Li and Sc co-doped wurtzite ZnO (4.17% and 4.17% of cation sites, respectively) (no applied stress, one SQS realization with cell contents Zn44Li2Sc2O48, uniformly poled (one domain)) was studied in LDA (remark: not checked against measurements), where its stiffness coefficient C11 equals 209 GPa, its stiffness coefficient C12 equals 130 GPa, its stiffness coefficient C13 equals 117 GPa, its stiffness coefficient C33 equals 215 GPa and its stiffness coefficient C44 equals 37 GPa.
In-substituted wurtzite AlN (33.3% cation-site substitution) ((0001) thin film under -2% biaxial strain, one quasirandom Al32In16N48 supercell, monodomain state) was studied in LDA (remark: not checked against measurements), where its stiffness coefficient C11 equals 349 GPa, its stiffness coefficient C12 equals 156 GPa, its stiffness coefficient C13 equals 114 GPa, its stiffness coefficient C33 equals 379 GPa and its stiffness coefficient C44 equals 79 GPa.
Within LDA, Ca and Ti co-doped wurtzite GaN (12.5% and 12.5% of cation sites, respectively) (no applied stress, one SQS realization with cell contents Ga36Ca6Ti6N48, uniformly poled (one domain)) (remark: not checked against measurements) is found to have a stiffness coefficient C11 of 282 GPa, a stiffness coefficient C12 of 137 GPa, a stiffness coefficient C13 of 113 GPa, a stiffness coefficient C33 of 274 GPa and a stiffness coefficient C44 of 73 GPa.
Within r2SCAN+rVV10, wurtzite AlN with Er on 50% of the cation sites (stress-free, one quasi-random Al24Er24N48 cell, single domain) (remark: not checked against measurements) is found to have a stiffness coefficient C11 of 219 GPa, a stiffness coefficient C12 of 133 GPa, a stiffness coefficient C13 of 121 GPa, a stiffness coefficient C33 of 175 GPa and a stiffness coefficient C44 of 80 GPa.
Within LDA, oxygen-deficient ferroelectric o-phase HfO2 (Pca2_1), uncompensated, O-site vacancy fraction 1.56% (single-domain (001)-oriented film, -2% biaxial strain, Hf32O63 supercell, axis 1 along the long axis, axis 3 along the polarization referenced to fluorite) (remark: not checked against measurements) is found to have a stiffness coefficient C11 of 484 GPa, a stiffness coefficient C22 of 418 GPa, a stiffness coefficient C33 of 424 GPa, a stiffness coefficient C23 of 157 GPa, a stiffness coefficient C13 of 159 GPa and a stiffness coefficient C12 of 219 GPa.
Within r2SCAN+rVV10, polar orthorhombic (Pca21) Hf0.5Zr0.5O2 with Sm on 18.8% of the cation sites and compensating vacancies on 4.69% of the O sites (fully relaxed, one Hf13Zr13Sm6O61 special quasirandom structure (SQS), single-domain, x_1 along the long axis and x_3 along P, with P referenced to fluorite) (remark: not checked against measurements; the polar phase is strongly distorted; a more distorted form of the stress-free polar phase is lower) is found to have a stiffness coefficient C11 of 310 GPa, a stiffness coefficient C22 of 364 GPa, a stiffness coefficient C33 of 350 GPa, a stiffness coefficient C23 of 132 GPa, a stiffness coefficient C13 of 108 GPa and a stiffness coefficient C12 of 133 GPa.
Within r2SCAN+rVV10, wurtzite AlN with Hf on 8.33% of the cation sites and C on 8.33% of the anion sites (stress-free, one quasi-random Al44Hf4C4N44 cell, single domain) (remark: not checked against measurements) is found to have a stiffness coefficient C11 of 378 GPa, a stiffness coefficient C12 of 153 GPa, a stiffness coefficient C13 of 110 GPa, a stiffness coefficient C33 of 340 GPa and a stiffness coefficient C44 of 123 GPa.
Within LDA, Y-substituted wurtzite GaN (16.7% cation-site substitution) ((0001) thin film under -3% biaxial strain, one quasirandom Ga40Y8N48 supercell, monodomain state) (remark: not checked against measurements) is found to have a stiffness coefficient C11 of 317 GPa, a stiffness coefficient C12 of 165 GPa, a stiffness coefficient C13 of 131 GPa, a stiffness coefficient C33 of 346 GPa and a stiffness coefficient C44 of 61 GPa.
Within PBEsol, In and Y co-doped wurtzite AlN (8.33% and 8.33% of cation sites, respectively) (no applied stress, one SQS realization with cell contents Al40In4Y4N48, uniformly poled (one domain)) (remark: not checked against measurements) is found to have a stiffness coefficient C11 of 318 GPa, a stiffness coefficient C12 of 134 GPa, a stiffness coefficient C13 of 110 GPa, a stiffness coefficient C33 of 302 GPa and a stiffness coefficient C44 of 90 GPa.
Within LDA, wurtzite-type AlN doped with silicon on 4.17% of the cation sites and carbon on 4.17% of the anion sites (no applied stress, one SQS realization with cell contents Al46Si2C2N46, uniformly poled (one domain)) (remark: not checked against measurements) is found to have a stiffness coefficient C11 of 397 GPa, a stiffness coefficient C12 of 143 GPa, a stiffness coefficient C13 of 111 GPa, a stiffness coefficient C33 of 371 GPa and a stiffness coefficient C44 of 116 GPa.
Sn-substituted Pca2₁ ZrO2, 25% of cation sites (fully relaxed, one Zr24Sn8O64 special quasirandom structure (SQS), single-domain, x_1 along the long axis and x_3 along P, with P referenced to fluorite) was studied in LDA (remark: not checked against measurements), where its stiffness coefficient C11 equals 265 GPa, its stiffness coefficient C22 equals 366 GPa, its stiffness coefficient C33 equals 346 GPa, its stiffness coefficient C23 equals 112 GPa, its stiffness coefficient C13 equals 57 GPa and its stiffness coefficient C12 equals 108 GPa.
polar orthorhombic (Pca21) ZrO2 with Sr on 6.25% of the cation sites and compensating vacancies on 3.12% of the O sites (coherently strained (111) film, 0% biaxial, disorder represented by one Zr30Sr2O62 quasirandom cell, single ferroelectric domain, 1-axis long, 3-axis parallel to the fluorite-referenced polarization) was studied in LDA (remark: not checked against measurements), where its stiffness coefficient C11 equals 359 GPa, its stiffness coefficient C22 equals 344 GPa, its stiffness coefficient C33 equals 344 GPa, its stiffness coefficient C23 equals 119 GPa, its stiffness coefficient C13 equals 125 GPa and its stiffness coefficient C12 equals 152 GPa.
polar Pca2₁ orthorhombic Hf0.5Zr0.5O2 (coherently strained (001) film, -3% biaxial, disorder represented by one Hf16Zr16O64 quasirandom cell, single ferroelectric domain, 1-axis long, 3-axis parallel to the fluorite-referenced polarization) was studied in PBEsol (remark: not checked against measurements), where its stiffness coefficient C11 equals 475 GPa, its stiffness coefficient C22 equals 393 GPa, its stiffness coefficient C33 equals 423 GPa, its stiffness coefficient C23 equals 162 GPa, its stiffness coefficient C13 equals 153 GPa and its stiffness coefficient C12 equals 221 GPa.
Within LDA, HfO2 (polar orthorhombic, Pca2_1) co-doped with Gd on 6.25% and Si on 3.12% of cation sites, with charge-compensating vacancies on 1.56% of the O sublattice (fully relaxed, one Hf29Gd2SiO63 special quasirandom structure (SQS), single-domain, x_1 along the long axis and x_3 along P, with P referenced to fluorite) (remark: not checked against measurements) is found to have a stiffness coefficient C11 of 362 GPa, a stiffness coefficient C22 of 387 GPa, a stiffness coefficient C33 of 386 GPa, a stiffness coefficient C23 of 133 GPa, a stiffness coefficient C13 of 127 GPa and a stiffness coefficient C12 of 149 GPa.
polar orthorhombic (Pca21) ZrO2 with In on 6.25% of the cation sites and compensating vacancies on 1.56% of the O sites (coherently strained (111) film, -2% biaxial, disorder represented by one Zr30In2O63 quasirandom cell, single ferroelectric domain, 1-axis long, 3-axis parallel to the fluorite-referenced polarization) was studied in LDA (remark: not checked against measurements), where its stiffness coefficient C11 equals 416 GPa, its stiffness coefficient C22 equals 395 GPa, its stiffness coefficient C33 equals 379 GPa, its stiffness coefficient C23 equals 143 GPa, its stiffness coefficient C13 equals 149 GPa and its stiffness coefficient C12 equals 187 GPa.
Within r²SCAN, Ti-substituted Pca2₁ Hf0.5Zr0.5O2, 12.5% of cation sites (coherently strained (001) film, 0% biaxial, disorder represented by one Hf14Zr14Ti4O64 quasirandom cell, single ferroelectric domain, 1-axis long, 3-axis parallel to the fluorite-referenced polarization) (remark: not checked against measurements) is found to have a stiffness coefficient C11 of 249 GPa, a stiffness coefficient C22 of 373 GPa, a stiffness coefficient C33 of 370 GPa, a stiffness coefficient C23 of 109 GPa, a stiffness coefficient C13 of 52 GPa and a stiffness coefficient C12 of 85 GPa.
polar orthorhombic (Pca21) HfO2 with Ca on 3.12% of the cation sites and compensating vacancies on 1.56% of the O sites (coherently strained (001) film, +2% biaxial, disorder represented by one Hf31CaO63 quasirandom cell, single ferroelectric domain, 1-axis long, 3-axis parallel to the fluorite-referenced polarization) was studied in PBEsol (remark: not checked against measurements), where its stiffness coefficient C11 equals 259 GPa, its stiffness coefficient C22 equals 354 GPa, its stiffness coefficient C33 equals 344 GPa, its stiffness coefficient C23 equals 107 GPa, its stiffness coefficient C13 equals 76 GPa and its stiffness coefficient C12 equals 81 GPa.
Within r²SCAN, Ti-substituted Pca2₁ Hf0.5Zr0.5O2, 12.5% of cation sites (fully relaxed, one Hf14Zr14Ti4O64 special quasirandom structure (SQS), single-domain, x_1 along the long axis and x_3 along P, with P referenced to fluorite) (remark: not checked against measurements) is found to have a stiffness coefficient C11 of 241 GPa, a stiffness coefficient C22 of 372 GPa, a stiffness coefficient C33 of 367 GPa, a stiffness coefficient C23 of 107 GPa, a stiffness coefficient C13 of 47 GPa and a stiffness coefficient C12 of 81 GPa.
polar orthorhombic (Pca21) HfO2 with Gd on 6.25% of the cation sites and compensating vacancies on 1.56% of the O sites (coherently strained (001) film, -1% biaxial, disorder represented by one Hf30Gd2O63 quasirandom cell, single ferroelectric domain, 1-axis long, 3-axis parallel to the fluorite-referenced polarization) was studied in r2SCAN+rVV10 (remark: not checked against measurements), where its stiffness coefficient C11 equals 420 GPa, its stiffness coefficient C22 equals 398 GPa, its stiffness coefficient C33 equals 404 GPa, its stiffness coefficient C23 equals 138 GPa, its stiffness coefficient C13 equals 132 GPa and its stiffness coefficient C12 equals 176 GPa.
Ce-substituted Pca2₁ Hf0.5Zr0.5O2, 12.5% of cation sites (coherently strained (111) film, +2% biaxial, disorder represented by one Hf14Zr14Ce4O64 quasirandom cell, single ferroelectric domain, 1-axis long, 3-axis parallel to the fluorite-referenced polarization) was studied in r²SCAN (remark: not checked against measurements), where its stiffness coefficient C11 equals 247 GPa, its stiffness coefficient C22 equals 361 GPa, its stiffness coefficient C33 equals 359 GPa, its stiffness coefficient C23 equals 115 GPa, its stiffness coefficient C13 equals 67 GPa and its stiffness coefficient C12 equals 91 GPa.
polar orthorhombic (Pca21) Hf0.5Zr0.5O2 with Sr on 3.12% of the cation sites and compensating vacancies on 1.56% of the O sites (fully relaxed, one Zr16Hf15SrO63 special quasirandom structure (SQS), single-domain, x_1 along the long axis and x_3 along P, with P referenced to fluorite) was studied in HSE06 (remark: not checked against measurements), where its stiffness coefficient C11 equals 349 GPa, its stiffness coefficient C22 equals 389 GPa, its stiffness coefficient C33 equals 388 GPa, its stiffness coefficient C23 equals 126 GPa, its stiffness coefficient C13 equals 103 GPa and its stiffness coefficient C12 equals 134 GPa.
Within r²SCAN, B4 Zn0.67Mg0.33O with 4.17 uncompensated O vacancies per 100 O sites (no applied stress, one SQS realization with cell contents Zn32Mg16O46, uniformly poled (one domain)) (remark: not checked against measurements) is found to have a stiffness coefficient C11 of 198 GPa, a stiffness coefficient C12 of 109 GPa, a stiffness coefficient C13 of 95 GPa, a stiffness coefficient C33 of 178 GPa and a stiffness coefficient C44 of 45 GPa.
Within r2SCAN+rVV10, polar orthorhombic (Pca21) HfO2 with Ba on 6.25% of the cation sites and compensating vacancies on 3.12% of the O sites ((001) film at +2% biaxial strain, one quasi-random Hf30Ba2O62 cell, single domain, axis 1 the long one and 3 along the polarization as counted from fluorite) (remark: not checked against measurements) is found to have a stiffness coefficient C11 of 232 GPa, a stiffness coefficient C22 of 310 GPa, a stiffness coefficient C33 of 319 GPa, a stiffness coefficient C23 of 89 GPa, a stiffness coefficient C13 of 61 GPa and a stiffness coefficient C12 of 57 GPa.
Within LDA, Y-substituted wurtzite AlN (16.7% cation-site substitution) (no applied stress, one SQS realization with cell contents Al40Y8N48, uniformly poled (one domain)) (remark: not checked against measurements) is found to have a stiffness coefficient C11 of 312 GPa, a stiffness coefficient C12 of 144 GPa, a stiffness coefficient C13 of 124 GPa, a stiffness coefficient C33 of 278 GPa and a stiffness coefficient C44 of 92 GPa.